{"compound": "(110)-oriented AlCo3Ga2 surface", "space_group": "P4/mmm, No. 123", "system": "8.0 Å film", "method": "hybrid DFT (HSE06)", "calculated band gap [eV]": 0.00}
{"compound": "CuLa3O6", "system": "thin film exposing the (110) face, about 10 Å thick (on the ordered crystal's own axes), with S for the outermost O", "method": "HSEsol", "calculated band gap [eV]": 1.36}